Calculated properties

Q: What does WC give for a slab cut parallel to the (001) plane of AgSnMnTe3 (thickness: approx. 9 Å, indexing: ordered cell)?
A: The computed VBM–CBM gap is 0.00 eV.

Task: estimate the DFT-r2SCAN result for NaZr3O6 (Cm).
Answer: ΔHf -3.31 eV per atom

Q: What does HSE12 give for Zr6AuSn (Pm-3)?
A: The N(E) within ~0.4 eV of EF is 0.545 states/eV per atom.

Task: estimate the DFT-PBEsol result for Co3PdNi2(11-20) surface (P3m1) (slab thickness = 3.8 Å).
Answer: specific surface energy 2.47 J m-2

Q: What does DFT-PBEsol give for the (11-20) surface of BaVF6 (R-3m) (11.1 Å film)?
A: The magnetic moment per atom is 0.12 Bohr magnetons per atom.

Task: estimate the r2SCAN+SOC result for the (110) surface of WMoGe4 (P4/mmm) (7.0 Å film).
Answer: workfunction 4.39 eV

Q: What does DFT-r2SCAN give for calcium hexafluorotitanate (R-3m)?
A: The V/N is 12.0 Å3/atom.

Q: What does HISS give for Au substituting for Si (site 3 of 3) in Mg9Si5 (P63/m) (1 in 10)?
A: The N(E) within ~0.4 eV of EF is 0.178 states/eV per atom.

Task: estimate the MACE-MPA-0 (machine-learned potential) result for the (11-20) surface of In2Al3P5 (R3m) (8.0 Å film).
Answer: specific surface energy 0.63 J m-2

Q: What does DFT-PBEsol give for Y3AlSe2(001) surface (Immm) (slab thickness = 12.7 Å)?
A: The specific surface energy is 1.13 J m-2.

Q: What does DFT-HSE06 give for Sc6GeTe4S (C2/m)?
A: The V/N is 23.3 Å3/atom.

Q: What does SevenNet-l3i5 (machine-learned potential) give for the (100) surface of Ti2C (Pnma) (5.0 Å film)?
A: The specific surface energy is 1.94 J m-2.

Task: estimate the PET-MAD-S 1.6 (machine-learned potential) result for In3GaBNP4 (Cm).
Answer: ΔHf -0.15 eV per atom

Task: estimate the DFT-PBEsol result for the V_Ba⁰ defect in BaAgI3 (C2/m) (periodic cell with 30 atoms) (remark: doubtful).
Answer: net spin magnetization integrated over the cell 0.204 μB and largest local magnetic moment (spin contribution) 0.084 μB

Task: estimate the DFT (LDA) result for CuSnSb2(110) surface (I-42d) (slab thickness = 4.3 Å) (remark: doubtful: it includes the strain energy of another functional's geometry).
Answer: specific surface energy 0.59 J m-2

Task: estimate the DFT-HSE06 result for a neutral Cu-on-Ni antisite in NiCu2Si (I-4m2) (32-atom cell).
Answer: N(E) within ~0.4 eV of EF 0.283 states/eV per atom